Simulation summary

[MACE-MPA-0 (machine-learned potential)] Sn2STe in P4/mmm: lowest optical phonon at the zone centre (negative if imaginary) = -121.7 cm⁻¹
[DFT-r2SCAN] ScTlS2 in P63/mmc, +2% biaxial strain in the (10-10) plane, other dimensions held: lowest optical phonon at the zone centre (negative if imaginary) = 28.85 cm⁻¹, mean electronic relative permittivity = 7.684, long-wavelength refractive index (mean over directions) = 2.772
[PET-OMat-S (machine-learned potential)] Ni3CuIn2 in P-6m2: lowest optical phonon at the zone centre (negative if imaginary) = -67.42 cm⁻¹
[DFT-PBEsol] ordered Mg0.75Zn0.25O in Cmmm, uniaxial [010] strain of -2.4%: lowest optical phonon at the zone centre (negative if imaginary) = 149.0 cm⁻¹
[DFT (LDA)] HfTe2 in P-3m1, -4.5% uniaxial strain along [1-100]: lowest optical phonon at the zone centre (negative if imaginary) = 105.0 cm⁻¹
[r2SCAN+rVV10] cobalt chloride in P-3m1: lowest optical phonon at the zone centre (negative if imaginary) = 167.3 cm⁻¹
[PET-OMAD-S+D3(BJ) (machine-learned potential)] CuGaCl4 in P2/m: lowest optical phonon at the zone centre (negative if imaginary) = -34.08 cm⁻¹
[DFT-r2SCAN] CaZn5O6 in P3m1: lowest optical phonon at the zone centre (negative if imaginary) = 27.77 cm⁻¹